Calculated properties

formula	symmetry	system	functional	result
trigonal Cd2Au2Ba3As4	P-3m1	-	r²SCAN	lowest optical phonon frequency at Γ (imaginary shown as negative) 32.91 cm^-1
ScHfRh2	Fm-3m	-	TM	average volume per atom 16.8 Å^3/atom
rhombohedral copper(I) nitrate (CuNO3)	R-3c	-	vdW-DF2	C13 41.34 GPa; C33 75.05 GPa; C44 13.47 GPa; ν (Hill average) 0.368; longitudinal wave velocity of the polycrystalline aggregate 4.758 km s⁻¹; polycrystalline shear wave velocity 2.173 km s⁻¹
hexagonal AlAuNb	P6_3/mmc	-	GGA-PBEsol	C33 238.1 GPa; C44 81.93 GPa; ν (Hill average) 0.305; longitudinal wave velocity of the polycrystalline aggregate 5.076 km s⁻¹; polycrystalline shear wave velocity 2.690 km s⁻¹; Debye temperature from elastic constants 352.1 K
rhombohedral LuLi2O6Br	R-3	at 8 GPa	HSEsol	computed lowest direct band-gap energy E_dir 3.852 eV
VMnFeSn	F-43m	on the lattice of TaMnFeSn	GGA-PBEsol	density of electronic states g(E) within roughly 0.2 eV on either side of the Fermi level 0.321 states/eV per atom; mean Fermi speed 1.865 10⁵ m/s; largest on-site spin moment 0.001 Bohr magnetons
monoclinic SnPb4BaS6	C2/m	-	r²SCAN	electron band mass 0.22 m_e
Sc2TiAlC	P4/mmm	-	r²SCAN	density of electronic states g(E) within roughly 0.2 eV on either side of the Fermi level 0.459 states/eV per atom; isotropically averaged Drude plasma energy 2.987 eV; bare in-plane plasma frequency ωp,ab 2.927 eV; free-carrier plasma energy in the c direction 3.103 eV; direction-averaged ρλ 19.74 10⁻¹⁶ Ω m²; ρλ perpendicular to the c-axis 20.71 10⁻¹⁶ Ω m²